With HSE06, we obtain for Ag1 F1 Pb1 Se1 (P4/nmm) (biaxial ε$_∥$ = -1%, (001) plane) a calculated E$_g$ of 2.01 eV. With PBEsol, we obtain for rhombohedral BiAlO$_3$ (R3c) (biaxial ε$_∥$ = +0.8%, (11-20) plane) a wavenumber of the lowest-lying optical phonon at the Brillouin zone centre (negative if imaginary) of 78.82 cm^-1, an average ε$_∞$ of 6.132 and an orientationally averaged refractive index in the long-wavelength limit of 2.476. With r2SCAN, we obtain for Al2 Ga1 N2 Sb1 (Cm) a DOS within ~0.2 eV of E$_F$ of 0.142 states/eV per atom. Calculations on YCuMnGe2 (I-4m2) with r2SCAN yield a length of lattice vector a of 4.053 angstrom, a c-axis lattice parameter of 10.62 angstrom, a theoretical density of 6.716 g/cc, a mean NN distance of 2.600 angstrom, a shortest Y nearest-neighbour distance of 3.124 angstrom and a first-shell Y bond distance (max.) of 3.339 angstrom. With r2SCAN+SOC, we obtain for Ag4 In1 La1 (Cmmm) a volume per atom of 21.9 Å^3/atom. With PBEsol, we obtain for Mg1 S2 Zn1 (Pna2$_1$) (biaxial ε$_∥$ = -0.5%, (001) plane) a volume per atom of 20.7 Å^3/atom. With PBEsol on HSE06 bands+SOC, we obtain for Mg2 Se1 Te1 (R3m) (biaxial ε$_∥$ = -3.6%, (0001) plane) an isotropic average of the electron mobility at T = 300 K of 340.4 cm2/V·s, an electron mobility μ$_n$ (avg. in strained plane, T = 300 K) of 313.7 cm2/V·s, a μ$_e$ at 300 K (⊥ strained plane) of 393.8 cm2/V·s, an orientation-averaged mobility of holes at 300 K of 45.02 cm2/V·s, a 300 K average hole mobility in the plane of the applied strain of 66.78 cm2/V·s and a hole mobility μ$_h$ normal to the plane of strain at 300 K of 1.506 cm2/V·s. Calculations on As4 Cd4 Cs1 K2 Rb1 (C2/m) ([001] axis strained uniaxially by +1.2%) with PBEsol yield a strain energy E$_s$ of 0.467 meV/atom and a longitudinal stress in uniaxial tension (+) or compression (−) of 0.563 GPa. With PET-MAD-S 1.6 (machine-learned potential), we obtain for Cd2 Pt3 (P-3m1) an elastic stiffness constant C$_{44}$ of 48.50 GPa, a Hill-averaged Poisson ratio of 0.365, a longitudinal wave velocity of the polycrystalline aggregate of 3.689 km/s, a S-wave velocity of the polycrystalline material of 1.701 km/s and a Debye temperature (elastic) of 222.7 K. With HSE06, we obtain for Ba1 Sc1 Se2 (R-3m) a Debye temperature (elastic) of 287.7 K. Calculations on Al3 La1 Ni2 (P6/mmm) with HSE12s yield a calculated E$_g$ of 0.00 eV. With PBEsol, we obtain for Ni8 W1 (I4/mmm) a wavenumber of the lowest-lying optical phonon at the Brillouin zone centre (negative if imaginary) of 151.7 cm^-1.